DFT results

## clean (0001) face of Al2O3 in the alpha phase, surface Al atom (bonded to 3 O, and to O of the adsorbate; 0.5 Å above the adsorbate-free surface's top heavy atom) beside intact adsorbed hexafluoroacetylacetone (enol), θ = 0.73 nm⁻²
PBEsol ΔSCF on r2SCAN+rVV10 geometries results
remark: its lab check passed, but had no case like this; its calibration, in a metal, may not carry over; at best metastable, as a reacted form is lower; a bond of the surface opens
Al 2p3/2 BE (vs. E_vac of the adsorbate-free surface, one-point calibration to experiment): 78.88 eV

## bare AlN(10-10) surface, surface Al atom (bonded to 3 N; 0.2 Å below the surface's top heavy atom; one of 6 alike)
r2SCAN ΔSCF on r2SCAN+rVV10 geometries results
remark: its lab check passed, but had no case like this; its calibration, in a metal, may not carry over
aluminum 2p3/2 ionisation energy referred to the vacuum level and calibrated against one measured line: 78.31 eV